[DD-r2SCAN + one-dimensional multiphonon theory with HSE06 coupling] monoclinic HfO2 [No. 14], interstitial H (H(i)), total spin moment of 1 μB in the 0 charge state and 0 μB in the -1 charge state (remark: one charge is never the lowest (negative U); depends on where the coupling is taken; such values missed their lab check badly, and real capture can be far faster): direct multiphonon capture cross-section at 300 K (electron capture at charge 0) = 1.5e-18 cm²